paramontroseite VO2 [Pnma], +2% biaxial strain in the (001) plane / hybrid DFT (HSE06) / magnetic moment 0.33 μB per atom
trigonal CdPbSeTe [P3m1, trigonal] / r2SCAN+D3(BJ) / mass density 6.459 g/cm^3 / average nearest-neighbor distance 2.804 Å / a-axis lattice constant 4.363 Å / unit-cell parameter c 16.41 Å / mean distance between the Pb site and its first-shell neighbors 2.937 Å
hexagonal AsBGaN [P-6m2, hexagonal], at 1 GPa / PBE0 / theoretical bandgap 0.88 eV
trigonal Ga2Ir2MgY [P-3m1, trigonal], +1% biaxial strain in the (0001) plane / DFT (r2SCAN) / ε⊥ (normal to the (0001) plane) -0.966 %